Calculated properties

formula & symmetry & system & method & shortest Nb–Nb distance [Å] \\
\hline
Zn$_{7}$NbSe$_{8}$ & Cm & close pair & GGA-PBEsol & 3.592 \\